- hafnium tantalum boride HfTaB4 (space group R3m, #160): DFT (r2SCAN) rigidity modulus 240 GPa, E 559 GPa
- calcium gallium aluminum silicide CaGaAlSi (space group P-3m1, #164): DFT (PBEsol) ρ_calc 3.22 g/cm^3, ΔE vs. competing phases 26 meV/atom, DOS at the Fermi level 0.26 per eV per atom
- Mg-Pt-Zn compound Mg30Pt17Zn2 (space group P-4m2, #115): DFT (r2SCAN) formation energy -0.72 eV per atom
- Na-Mg-Ta-Re compound NaMg2Ta3Re2 (space group P4/mmm, #123): DFT (r2SCAN) formation energy -0.04 eV per atom
- AgGaSi3H2Br3 (space group P-1): hybrid DFT (HSE06) computed min. direct gap 2.73 eV
- NbSe2S2 (space group C2/m): hybrid DFT (HSE06) computed E_g 1.38 eV
- Ni-Cu-Zn compound Ni2Cu2Zn3 (space group I4/mmm, #139): DFT (r2SCAN) bulk modulus B 156 GPa
- copper metasilicate (space group Pmma, #51): r2SCAN+U+rVV10 maximum local magnetic moment 0.74 Bohr magnetons, spontaneous magnetization 0.00 T, energy of the lowest non-ferromagnetic order relative to the ferromagnetic state -2 meV per magnetic atom